Simulation summary

DFT-PBEsol predicts that LaCuS2 in Pmma, no. 51 has a minimum optical phonon frequency ω_min at the Γ point (imaginary modes negative) of 26.77 cm⁻¹.
HISS gives SrMn2Bi2 in P-3m1 (remark: not the ground state) an average volume per atom of 31.5 A^3/atom.
SevenNet-l3i5 (machine-learned potential) predicts that CuAg3In2 in P2/m, no. 10 (remark: without LO-TO splitting) has a highest-frequency Γ mode without LO–TO splitting of 136 cm⁻¹.
SevenNet-l3i5 (machine-learned potential) predicts that Cd2Hg2SeS2Te in Pm (-1% uniaxial strain along [010]) has a minimum optical phonon frequency ω_min at the Γ point (imaginary modes negative) of 18.04 cm⁻¹.
DFT-r2SCAN gives calcium monophosphide (CaP) in P-6m2, no. 187 (remark: without LO-TO splitting) a highest-frequency Γ mode without LO–TO splitting of 332 cm⁻¹.
MACE-MPA-0 (machine-learned potential) gives KYSSe in R3m, no. 160 a polycrystalline shear modulus in the Voigt-Reuss-Hill approximation of 23.86 GPa, a Young's modulus E in the Hill approximation of 58.76 GPa, a C11 of 78.22 GPa, a C12 of 19.99 GPa, a C13 of 18.40 GPa and a C33 of 60.76 GPa.
DSH gives Li3NbO4 in I4/mmm a calculated electronic band gap of 3.44 eV.
DFT-r2SCAN gives SiC2N4 in Pn-3m, no. 224 (at 4 GPa) (remark: without LO-TO splitting) a highest-frequency Γ mode without LO–TO splitting of 2533 cm⁻¹.